DFT results

stalderite (TlCuZn2As2S6) by DFT (r2SCAN) -> shear modulus 19 GPa, Young's modulus 48 GPa
MgGe2O5 [Pnma, no. 62] by DFT (r2SCAN) -> shear modulus 43 GPa, Young's modulus 106 GPa